First-principles data

With r2SCAN+rVV10, we obtain for C$_{10}$H$_{12}$N$_2$O$_5$S (P2$_1$) a Bader volume averaged over C sites of 9.3 Å³, a Bader volume averaged over H sites of 4.9 Å³, a Bader volume averaged over O sites of 17.7 Å³, a Bader volume averaged over N sites of 15.6 Å³ and a Bader volume averaged over S sites of 5.8 Å³. Calculations on Ba2CaSi2O6 (R-3m) with r2SCAN meta-GGA yield a formation energy from the elements of -3.04 eV per atom. With r2SCAN meta-GGA, we obtain for Lu$_5$O$_{12}$Re$_2$ (C2/m) a Re-projected spin moment magnitude from a calculation with spin-orbit coupling of 0.22 μ_B. With r2SCAN meta-GGA, we obtain for MoNiRu (P2$_1$/m) a real part of the dielectric function at 633 nm of 1.8 and an imaginary dielectric function ε$_2$(633 nm) of 42. Calculations on Al$_2$MnPd (P4/mmm) with r2SCAN meta-GGA yield a mean atoms-in-molecules (AIM) charge on Mn of -0.35 e, a mean atoms-in-molecules (AIM) charge on Pd of -2.11 e and a mean atoms-in-molecules (AIM) charge on Al of 1.23 e. With r2SCAN meta-GGA, we obtain for IrAuSb4 (P21/c) a closest Ir–Sb contact distance of 2.62 Å and a closest Au–Sb contact distance of 2.75 Å. Calculations on GaLa$_4$NSi (Cmcm) with r2SCAN meta-GGA yield an ε$_2$ at 0.5 eV excluding the intraband (Drude) term of 30, an ε$_2$ at 0.75 eV excluding the intraband (Drude) term of 28, an ε$_2$ at 1 eV excluding the intraband (Drude) term of 27, an ε$_2$ at 1.25 eV excluding the intraband (Drude) term of 22, an ε$_2$ at 1.5 eV excluding the intraband (Drude) term of 18 and an ε$_2$ at 2 eV excluding the intraband (Drude) term of 14. With r2SCAN+rVV10, we obtain for monoclinic C10H12AgN5O3 (C2/c) a mean atoms-in-molecules (AIM) charge on Ag of 0.59 e, a mean atoms-in-molecules (AIM) charge on C of 0.31 e, a mean atoms-in-molecules (AIM) charge on O of -0.59 e, a mean atoms-in-molecules (AIM) charge on N of -0.88 e and a mean atoms-in-molecules (AIM) charge on H of 0.21 e. Calculations on AtCaF (P4/nmm) with r2SCAN+rVV10 shifted to the HSE06 gap yield an ordinary refractive index at 589 nm of 2.18 and an index of refraction along c at a wavelength of 589 nm of 2.03. With r2SCAN meta-GGA, we obtain for Ca2Pt3Ga4Sn (P-4m2) a 5s orbital population per Sn atom (occupied states) of 1.2, an occupied Sn 5s band centre relative to E$_F$ of -8.08 eV, a 5p orbital population per Sn atom (occupied states) of 2.8 and an occupied Sn 5p band centre relative to E$_F$ of -4.00 eV. Calculations on Bi$_2$PuS$_6$Tl$_3$ (C2/m) with r2SCAN+rVV10 yield a Pu-projected spin moment magnitude from a calculation with spin-orbit coupling of 4.54 μ_B. With r2SCAN meta-GGA, we obtain for GeHfSe (P4/nmm) a reflectance trough wavelength of 630 nm and a reflectance at the dip of 39 %. With HSE06 hybrid DFT, we obtain for Am$_6$O$_{12}$W (R-3) a theoretical electronic band gap of 2.16 eV. Calculations on TaNbNi2B2 (Amm2) with r2SCAN meta-GGA yield a real part of the dielectric function at 633 nm of 6.0 and an imaginary dielectric function ε$_2$(633 nm) of 26. Calculations on O$_{12}$Rb$_2$U$_3$W (C2/m) with r2SCAN+U yield a closest W–O contact distance of 1.91 Å, a closest U–O contact distance of 2.05 Å and a closest Rb–O contact distance of 3.18 Å. Calculations on Ti6NbRu5 (Immm) with r2SCAN meta-GGA yield a formation energy from the elements of -0.65 eV per atom. Calculations on F$_3$Li$_2$Rb (I4/mmm) with r2SCAN meta-GGA yield a shear modulus μ of 23.4 GPa, a tensile modulus of 61.1 GPa, a ν of 0.31, a ρ of 3.57 g/cm3, a K of 51.4 GPa and a universal anisotropy index A^U of 7.0. Calculations on AgF$_6$PSe$_3$ (C2/m) with r2SCAN+rVV10 yield an atomic volume of 16.1 A^3/atom. Calculations on B$_5$CdF$_3$O$_7$ (Cmc2$_1$) with HSE06 hybrid DFT yield a theoretical electronic band gap of 6.59 eV. With r2SCAN+U, we obtain for FeO$_6$PdSb (P-31c) a hole effective mass m$_h$* in the (001) plane of 2.8 m0 and a c-axis hole effective mass of 2.1 m0. Calculations on CH$_5$PO$_3$N$_2$ (P-1) with r2SCAN+rVV10 yield a stiffness coefficient c$_{45}$ of -1.4 GPa, a stiffness coefficient c$_{46}$ of -1.6 GPa and a stiffness coefficient c$_{56}$ of -4.1 GPa. Calculations on AsCu$_3$Pd$_4$ (I4/mmm) with r2SCAN meta-GGA yield a Pd 4d partial density of states at the Fermi level per eV per Pd atom of 0.28, a Cu 3d partial density of states at the Fermi level per eV per Cu atom of 0.14, an As 4s partial density of states at the Fermi level per eV per As atom of 0.13 and an As 4p partial density of states at the Fermi level per eV per As atom of 0.52. Calculations on Sc4AsTe4 (C2/m) with r2SCAN+rVV10 yield a stiffness coefficient c$_{44}$ of 35.1 GPa, a stiffness coefficient c$_{55}$ of 38.0 GPa, a stiffness coefficient c$_{66}$ of 47.1 GPa, a stiffness coefficient c$_{15}$ of 0.1 GPa, a stiffness coefficient c$_{25}$ of -5.9 GPa and a stiffness coefficient c$_{35}$ of 15.1 GPa. With r2SCAN meta-GGA, we obtain for Rh3B2 (Fdd2) an electric field gradient V$_{zz}$ at B of 0.47 ×10²¹ V/m², a B-site field-gradient asymmetry parameter of 0.65, an absolute value of the nuclear quadrupole coupling constant of boron of 0.459 MHz and a highest-frequency B NQR line of 0.245 MHz.